Within HSE06 on r²SCAN geometries, an O atom (bonded to 1 Ga and 2 Zn; 3.67 Å from the defect) at interstitial H (charge -1; as a hydroxyl; nearest metals Zn at 2.4 Å, Zn at 2.5 Å, Zn at 2.6 Å, In at 3.1 Å and Ga at 3.3 Å) in amorphous InGaZnO4 of low density (5.24 g/cm³) (remark: such values missed their lab check; a learned potential made the glass; metals trap two of the electrons, and in HSE06 such forms are almost never as stable as charge +1; includes a lasting rearrangement of the glass) is found to have a ¹⁷O quadrupolar coupling constant C_Q of -4.46 MHz.